Calculated properties

| Formula | Space group | Case | Method | Remark | Defect formation energy [eV] |
|---|---|---|---|---|---|
| MgPb6S7 | P-1 | neutral Pb vacancy (V(Pb)) (site 2 of 3), 28-atom cell, from the pure elements | rev-vdW-DF2 | doubtful: it includes the strain energy of another functional's geometry | 2.53 |